Na2MnTeO6 (space group R3), spins ferromagnetic / vdW-DF-cx (remark: doubtful: it includes the strain energy of another functional's geometry) / formation energy: -1.67 eV atom⁻¹
rhombohedral TaKO$_2$ (space group R3m) / DFT-PBEsol / formation energy: -2.17 eV atom⁻¹
rhombohedral GaIn$_6$P$_2$Sb$_5$ (space group R3m) / DFT-PBEsol / formation energy: -0.06 eV atom⁻¹
cubic CoCa$_8$ (space group Fm$\bar{3}$m) / PET-OMat-S (machine-learned potential) / formation energy: 0.06 eV atom⁻¹
orthorhombic GaPd$_2$Ba (space group Pmmn) / DFT-PBEsol / formation energy: -0.68 eV atom⁻¹
rhombohedral PbIrFeMo (space group R3m) / DFT-PBEsol / formation energy: 0.53 eV atom⁻¹
monoclinic Au$_2$GeSe$_3$ (space group Cm) / vdW-DF3-opt2 / formation energy: 0.01 eV atom⁻¹
RbAlS2 (space group Immm) / DFT (r2SCAN) / formation energy: -1.51 eV atom⁻¹
rhombohedral Bi$_2$ScSe$_4$ (space group R$\bar{3}$m) / DFT (r2SCAN) (remark: doubtful: it includes the strain energy of another functional's geometry) / formation energy: -0.80 eV atom⁻¹
monoclinic PtFeSe$_4$ (space group P2$_1$/c) / PET-OMat-S (machine-learned potential) / formation energy: -0.25 eV atom⁻¹
Mg2HfIn (space group P4/mmm) / DFT (LDA) (remark: doubtful: it includes the strain energy of another functional's geometry) / formation energy: -0.13 eV atom⁻¹
tetragonal In$_5$N$_4$P (space group I$\bar{4}$m2) / MACE-MPA-0 (machine-learned potential) / formation energy: 0.06 eV atom⁻¹
monoclinic NbWVS$_6$ (space group Cm) / rev-vdW-DF2 / formation energy: -1.07 eV atom⁻¹
Ir3Si4 (space group R-3m) / vdW-DF-cx (remark: doubtful: it includes the strain energy of another functional's geometry) / formation energy: -0.48 eV atom⁻¹
hexagonal TiCsI$_3$ (space group P6$_3$/mmc) / DFT-PBEsol / formation energy: -1.24 eV atom⁻¹
orthorhombic Hg$_4$La$_2$Ba (space group Immm) / r2SCAN+SOC (remark: doubtful: it includes the strain energy of another functional's geometry) / formation energy: -0.64 eV atom⁻¹
tetragonal Al$_2$AsBi (space group I$\bar{4}$2d) / MACE-MPA-0 (machine-learned potential) / formation energy: -0.15 eV atom⁻¹
orthorhombic BaCd$_3$O$_4$ (space group Cmmm) / MACE-MPA-0 (machine-learned potential) / formation energy: -1.43 eV atom⁻¹
rhombohedral Ir$_2$Ti$_3$Hf$_3$ (space group R32) / DFT (LDA) (remark: doubtful: it includes the strain energy of another functional's geometry) / formation energy: -0.53 eV atom⁻¹
tetragonal Sn$_2$RhNiLa (space group P4/nmm) / hybrid DFT (HSE06) (remark: doubtful: it includes the strain energy of another functional's geometry) / formation energy: -0.82 eV atom⁻¹
Ta5Au7 (space group C2/m) / MACE-MPA-0 (machine-learned potential) / formation energy: 0.00 eV atom⁻¹
InSbS2 (space group C2/m) / PET-MAD-S 1.6 (machine-learned potential) / formation energy: -0.52 eV atom⁻¹
monoclinic Sr$_4$SbNBr$_2$ (space group P2$_1$/m) / PET-OMat-S (machine-learned potential) / formation energy: -1.38 eV atom⁻¹
rhombohedral HgLaSbS (space group R$\bar{3}$m) / DFT-PBEsol / formation energy: -1.09 eV atom⁻¹
hexagonal Cu$_6$NbY$_2$ (space group P6/mmm) / hybrid DFT (HSE06) (remark: doubtful: it includes the strain energy of another functional's geometry) / formation energy: 0.01 eV atom⁻¹
monoclinic CoRu$_4$WTi$_2$ (space group C2/m) / RPA@r2SCAN / formation energy: -0.11 eV atom⁻¹
cubic InIrZrMg (space group F$\bar{4}$3m) / r2SCAN+rVV10 / formation energy: -0.58 eV atom⁻¹
orthorhombic ReMgS$_4$ (space group Cmmm) / PET-OMat-S (machine-learned potential) / formation energy: -0.36 eV atom⁻¹
monoclinic MoSrF$_6$ (space group C2/m) / DFT (r2SCAN) (remark: doubtful: it includes the strain energy of another functional's geometry) / formation energy: -3.27 eV atom⁻¹
tetragonal Ra$_2$SH$_2$ (space group I4/mmm) / hybrid DFT (HSE06) / formation energy: -1.05 eV atom⁻¹
tetragonal Ni$_2$Pt$_5$Fe$_2$Si (space group P4/mmm) / DFT-PBEsol (remark: doubtful) / formation energy: -0.04 eV atom⁻¹
tetragonal Hf$_2$Ca$_3$Se$_7$ (space group I4/mmm) / PET-OMat-S (machine-learned potential) / formation energy: -1.39 eV atom⁻¹